Computed values

Pd5BiSe2, In_Bi defect in a sheet, 1/4 substitution
functional: BEEF-vdW
remark: doubtful: it includes the strain energy of another functional's geometry
ΔE_sub: -0.97 eV

orthorhombic MgGeN2 (Pna21, orthorhombic), Ru_Ge defect, 1/8 substitution
functional: HSE06
ΔE_sub: 3.29 eV